Calculated properties

## CaIn2Te4 (I422)
DFT-r2SCAN results
heat of formation: -0.80 eV/atom

## Al2 Hg1 Te4 (P-42m)
SCAN0 results
calculated E_gap: 2.29 eV

## Cu3 Mn1 Ti4 (P4/mmm)
DFT-HSE06 results
DOS within ~0.2 eV of EF: 0.377 states/eV per atom
spin polarisation in the vicinity of the Fermi level: -10.62 %
largest local spin magnetic moment μ_spin: 0.980 μ_B

## Lu2InGa (P4/mmm)
DFT-HSE06 results
remark: doubtful
DOS within ~0.2 eV of EF: 0.405 states/eV per atom
mean Fermi velocity ⟨vF⟩: 5.862 10⁵ m/s